First-principles data

We ran rev-vdW-DF2 on butanal adsorbed on bare W(110) (coverage 0.88 per nm², intact) and found that its shortest bond from adsorbate O to surface W is 2.09 Å.